r2SCAN+rVV10//rev-vdW-DF2 gives N2H4* dissociation to NH2NH* + H* on O/Ru(0001) with 5.9 O atoms/nm² (simulation cell of 1.02 nm² in the surface plane) (remark: the same calculation in rev-vdW-DF2 missed its lab check on clean surfaces' barriers; any barrier to entering the layer is left out) an energy of the transition state relative to the gas-phase reactant of -0.85 eV.

RPBE//rev-vdW-DF2 gives the reaction CH3CH2OH* → CH3CHOH* + H* on Mo(110) precovered with 1.7 PhEt per nm² (1.75 nm² cell, PhEt: ethylbenzene) (remark: the search may have missed a lower arrangement of the layer; any barrier to entering the layer is left out) an energy of the transition state relative to the gas-phase reactant of 1.26 eV.